Computed values

compound & symmetry & theory & volume [Å³/atom] \\
\hline
Ba2Sr3O5 & P-1 & r2SCAN & 18.8 \\
CoSnF4 (cobalt tin fluoride) & P2_1/c & r²SCAN+U+rVV10 & 14.3 \\